Simulation summary

HSE run on VMo3 [Fm-3m] finished: density of states within about 0.2 eV of the Fermi level = 0.399 states/eV per atom, mean Fermi velocity = 7.979 10⁵ m/s
PET-OMat-S+D3(BJ) (machine-learned potential) run on Cd7S2Se2Te3 [R3m] (remark: without LO-TO splitting) finished: highest zone-center phonon = 269 cm⁻¹
r²SCAN run on Mn3Fe3Co2Pt2 [P4mm] finished: magnetic moment = 2.44 μB per atom
MN12-SX run on C₂N₄O₄Te₃ [C2/c], at 1.5 GPa finished: calculated smallest direct gap = 1.179 eV
PBEsol+DMFT run on Cu2MoCl6 [R-3] (remark: doubtful: differences from other cells or methods may come from unequal k-meshes, smearings or other settings) finished: largest lasting moment of a d shell in the paramagnet = 2.045 μB, largest instantaneous moment of a d shell = 2.525 μB
PET-MAD-S 1.6 (machine-learned potential) run on BaSrGa2 [C2] finished: formation energy = -0.48 eV per atom
r²SCAN run on Mn2FeSi [P4/mmm] (remark: doubtful: it relaxed to a cell whose proportions differ from the given one's by over 8%) finished: formation energy = -0.22 eV per atom
GGA-PBEsol run on ordered Hf₀.₂Zr₀.₈N [I4/mmm] finished: volume = 11.7 Å³ per atom
r2SCANh run on ordered GaAs₀.₂Sb₀.₈ [I4̄], +1.5% biaxial strain in the (110) plane finished: calculated smallest direct gap = 0.593 eV; vs experimental value: unstrained GaAs0.2Sb0.8 (alloy, F-43m): band gap = 0.68 eV (polycrystal, 300 K, optical)
r2SCAN+D3(BJ) run on C8H6N2O2Te4 [P-1], +3% biaxial strain in the (010) plane finished: volume = 15.2 Å³ per atom
GGA-PBEsol run on Ti₅Ni₃ [P4/mmm], -2.4% biaxial strain in the (001) plane finished: calculated band gap = 0.00 eV
WC run on Pd₂AuTl [P4/mmm] finished: density of states within about 0.4 eV of the Fermi level = 0.377 states/eV per atom
HSE run on Nb₅Se₄ [I4/m], on the lattice of Hf5Se4 finished: density of states within about 0.2 eV of the Fermi level = 0.400 states/eV per atom
BLYP run on VNiSi [Pnma], -1% biaxial strain in the (010) plane finished: density of states within about 0.4 eV of the Fermi level = 0.800 states/eV per atom
r²SCAN run on Cs₂TaOBr₅ [I4mm] finished: volume = 34.9 Å³ per atom
GGA-PBEsol run on CsH₃Zn₂S₂O₁₀ [C2/m] finished: lowest optical phonon at the zone centre (negative if imaginary) = 18.87 cm⁻¹, mean electronic relative permittivity = 2.645, long-wavelength refractive index (mean over directions) = 1.626